Calculations on the (112) tetragonal ScBeSi surface in I4<sub>1</sub>md with DFT-r2SCAN yield a γ<sub>surf</sub> of 1.60 J/m².
Calculations on Rh3CuSn2 in Cmmm with DFT-PBEsol yield a cell volume per atom of 15.1 Å³ per atom.
With VASP (PBEsol, Makov-Payne), we obtain for threefold-coordinated oxygen vacancy in HfO<sub>2</sub> at Δμ(O) = −2 eV a trap depth of the first electron of 1.47 eV, a lattice relaxation energy for the first electron of 1.08 eV, an optical ionization energy of the first trapped electron of 2.56 eV, a correlation energy U of the defect center of 0.479 eV and an E<sub>B</sub> of 0.000 eV.
Calculations on monoclinic AgOF in P2<sub>1</sub>/c with r²SCAN+D4 yield a total magnetic moment per atom of 0.00 μ_B/atom.
With DFT-HSE06, we obtain for Bi9Zn2Br9 in P321 a calculated smallest direct band-gap energy E<sub>g</sub>,dir of 0.88 eV.
With DFT-PBEsol, we obtain for cation-initiated Cd<sub>2</sub>STe on GaSb under +0% strain a barrier strain magnitude of 0.731 %.
With r²SCAN+rVV10, we obtain for cubic Tl<sub>3</sub>InCl<sub>4</sub> in Im-3m a cell volume per atom of 27.2 Å³ per atom.
With DFT-HSE06, we obtain for triclinic Hf<sub>2</sub>Br<sub>6</sub>Cl in P-1 a calculated smallest direct band-gap energy E<sub>g</sub>,dir of 1.20 eV.
Calculations on AgCuBeI4 in I-4 with DFT-HSE06 yield a calculated smallest direct band-gap energy E<sub>g</sub>,dir of 3.53 eV.
Calculations on orthorhombic TiTeSe<sub>4</sub> in Cmc2<sub>1</sub> with optB86b-vdW yield an exfoliation energy normalised by in-plane area of 20.1 meV Å⁻².
Calculations on monoclinic Ca<sub>11</sub>Te<sub>9</sub>Br<sub>4</sub> in C2/m with DFT-HSE06 yield a calculated band gap E<sub>g</sub> of 2.64 eV.
Calculations on CAN-AlPO<sub>4</sub> (352 K, 3.6 bar) with PBE-D3(BJ) yield an E − E<sub>quartz</sub> of 10.4 kJ/mol per T.